DFT results

orthorhombic Hf2Sr3O7 (Cmc21, orthorhombic)
functional: HSE06 with spin-orbit coupling
HSE06 band-gap energy (SOC included): 5.78 eV
valence-band-edge spin splitting calculated with HSE06: 33 meV
HSE06 valence-band-edge Rashba constant: 0.33 eV Å
HSE06 share of the spin texture along one axis near the VBM: 98 %
HSE06 overall share of valence-band-edge spins along a single axis: 92 %
HSE06 spin splitting at the conduction band minimum: 46 meV

rhombohedral Ge3As2Te6 (R3m, rhombohedral)
functional: HSE06 with spin-orbit coupling
HSE06 band-gap energy (SOC included): 0.00 eV

orthorhombic BiHg2Ca2Na2K2SbAs2 (Pmn21, orthorhombic)
functional: HSE06 with spin-orbit coupling
HSE06 band-gap energy (SOC included): 0.13 eV
valence-band-edge spin splitting calculated with HSE06: 184 meV
HSE06 k-linear spin-splitting coefficient at the VBM: 4.39 eV Å
Rashba contribution to the spin texture at the valence band edge (HSE06): 56 %
HSE06 share of the spin texture along one axis near the VBM: 100 %
HSE06 overall share of valence-band-edge spins along a single axis: 85 %

La3Sb5Te12 (R3m)
functional: HSE06 with spin-orbit coupling
HSE06 band-gap energy (SOC included): 0.18 eV
valence-band-edge spin splitting calculated with HSE06: 105 meV
HSE06 k-linear spin-splitting coefficient at the VBM: 2.52 eV Å
Rashba contribution to the spin texture at the valence band edge (HSE06): 100 %
HSE06 share of the spin texture along one axis near the VBM: 50 %
HSE06 overall share of valence-band-edge spins along a single axis: 50 %